Simulation summary

barium zirconium oxide (BaZrO3) (Pm-3m), cubic perovskite, [111] uniaxial-stress tensile loading, transverse and shear stresses relaxed | r2SCAN | Young's modulus (at small strain) 230 GPa
molybdenum monophosphide (MoP) (P-6m2), WC prototype, [0001] tensile loading, all other stresses zero | r2SCAN | Young's modulus (at small strain) 417 GPa
titanium(IV) oxide (TiO2) (P42/mnm), rutile type, tensile loading in the [110] direction, transverse and shear stresses relaxed | r2SCAN | Young's modulus (at small strain) 422 GPa
Ag3Sn (Pmmn), D0a structure, axes b < c < a, in tension along [100], other stresses relaxed | r2SCAN | Young's modulus (at small strain) 68 GPa